1. monoclinic gallium sesquioxide, pair made of H at an interstitial site and substitutional C on the O site, O site with 3 Ga ligands, mean bond length 1.91 Å, net spin moment 0 μB when the charge is +3 and 1 μB when it is +2, metastable geometry at charge +3: DD-r2SCAN (remark: it has rearranged away from the named sites; one charge is never the lowest (negative U)) (3+/2+) triple donor level above the valence band 2.54 eV, (3+/2+) triple donor level below the conduction band 3.00 eV
2. bare monoclinic WO3(001), ordered monolayer of the carboxylic acid C7HF5O2 (R-COOH → RCOO* + H*, R = pentafluorophenyl, H* on a surface anion), 1.84 molecules per nm², 1 per cell: BEEF-vdW on rev-vdW-DF2 geometries (remark: not checked against measurements; protons moved, so the layer isn't quite the equation's product) reaction energy per molecule relative to the uncoated surface and gas-phase molecules (negative = favorable) -1.04 eV
3. N dangling bond (backed by two Si) with added F near the interface of nitrided SiO2 on Si0.75Ge0.25(110) strained to Si, distance from interface 2 into the Si0.75Ge0.25: 0.2 Å: r2SCAN (remark: one site in one model; shallow levels aren't counted; a lower structure may be missing) stable charge from the valence band maximum to the conduction band minimum of Si0.75Ge0.25 0.00 e
4. amorphous In-Zn mixed oxide with a molar In-to-Zn ratio of 1:1, O atom (bonded to 2 In and 2 Zn; 3.09 Å from the defect) at an O vacancy holding one H (charge -1; as H on metal; the missing O was bonded to 1 In and 2 Zn; nearest metals Zn at 1.7 Å, In at 1.9 Å, Zn at 2.0 Å, Zn at 3.1 Å and Zn at 3.4 Å): r2SCAN (remark: such values missed their lab check; a learned potential made the glass; it may ionize in a larger cell; metals trap two of the electrons, and in HSE06 such forms are almost never as stable as charge +1) C_Q (e²qQ/h) of ¹⁷O 2.39 MHz, electric field gradient asymmetry parameter 0.66
5. (0001) surface of β-Si3N4 bearing 6.0 NH2 and 6.0 NH per square nanometer, band of the rock of NH2 bonded to Hf (one mode per cell) at the reacting site before the step N-HfCl(NH2)2* + NH3 → N-Hf(NH2)3* + HCl (earlier: HfCl4 binds at N-H and loses Cl as HCl, then NH3 replaces the grafted group's Cl with NH2, releasing HCl (twice)), 1.5 nm² per periodic cell: r2SCAN+rVV10 (remark: such values missed their lab check in r2SCAN+rVV10; less sure, as it couples to atoms that were held) band position (harmonic approximation) 640 1/cm, harmonic wavenumber with deuterium substituted for hydrogen 479 1/cm
6. hydroxylated (101) face of α-cristobalite SiO2 with 4.9 OH nm⁻² present as single silanols, loss peak (mostly the O-H stretch of hydrogen-bonded OH bonded to Si) in the infrared difference spectrum (after less before, reacting groups only, field normal to the surface, 20 cm-1 line width) of the step Hf-O-H* + Hf(NMe2)4 → Hf-O-Hf(NMe2)3* + HNMe2 (earlier: HfCl4 binds at O-H and loses Cl as HCl, then H2O replaces the grafted group's Cl with OH, releasing HCl (three times)), 1.6 nm² per periodic cell: r2SCAN+rVV10 (remark: such values missed their lab check in r2SCAN+rVV10; the product may have lower forms) band position (harmonic approximation) 3357 1/cm
7. zinc monoxide (ZnO), substitutional Br on the O site, net charge +1 e: PBEsol on-site spring constant k_min of bromine in the most compliant direction 7.8 eV/Å², middle eigenvalue of the on-site force-constant matrix of Br 7.9 eV/Å², on-site IFC of Br (stiffest axis) 7.9 eV/Å²
8. hydroxylated monoclinic HfO2(-111), with 2.3 terminal OH and 2.3 bridging OH per nm², band of the Hf-O stretch of O bonded to Hf and Mo (mixed with the antisymmetric Hf-O stretch of O bonded to three Hf and Mo; Mo-O stretch of O bonded to three Hf and Mo; one mode per cell) at the reacting site before the step O-H* + O-MoO2Cl* → (O)2MoO2* + HCl (earlier: MoO2Cl2 binds at O-H and loses Cl as HCl), 1.3 nm² cell: rev-vdW-DF2 (remark: not checked against measurements; other bonds also changed, which the equation doesn't show) IR intensity per cell with the field normal to the surface 7.0 km/mol
9. diamond (carbon), pair made of a S substitutional and a N substitutional, charge 0, spin 1/2, about Cs symmetry, nucleus: S with 3 C at 1.67 to 1.77 Å, part of the defect and with the most spin: HSE06 (remark: this charge is never the stable one; the isotropic part lacks core polarization) ³³S hfcc a_iso 5.27 MHz, anisotropic ³³S hyperfine parameter b (A∥ = a + 2b) 22.3 MHz
10. the reaction Mo(PhEt)2* → Mo(cyclo[C(CHCH3)CHCHCHCHCH])(PhEt)* + H* on Mo(321) precovered with 7.8 O per nm², 1.67 nm² cell, PhEt: ethylbenzene: r2SCAN+rVV10//rev-vdW-DF2 (remark: the same calculation in rev-vdW-DF2 missed its lab check on clean surfaces' barriers) transition-state level on the energy profile, with the gas-phase reactant as zero -2.52 eV
11. oxygen-deficient ferroelectric o-phase Hf0.5Zr0.5O2 (Pca2_1), uncompensated, O-site vacancy fraction 3.12%, (001) epitaxial film, biaxial strain of -2%, alloy modelled by one Hf16Zr16O62 SQS, spatially uniform switching where the spacer layers turn polar and the polar layers turn into spacers: r2SCAN (remark: the same calculation in r2SCAN+rVV10 missed its lab check; real films switch at far lower fields) intrinsic switching field from the maximum slope of the energy path, forward 14.4 MV/cm, intrinsic coercive field from max. dE/dP along the path, backward switching 11.4 MV/cm
12. amorphous phase of Zr2Al2O7, reaction Zr-O + NH3 → Zr-NH2 + H-O of one molecule with one Zr-O bond, one representative bond of length 2.17 Å between the attacked Zr (bound to 7 O) and the departing O (bound to 1 Al and 2 Zr, at 97° and 107° to the bond): r2SCAN+rVV10 (remark: a learned potential made the glass; other bonds change too) zero-point correction ΔE_ZPE for the intact molecule adjacent to the bond before reaction (vs. isolated molecule and pristine glass) 0.19 eV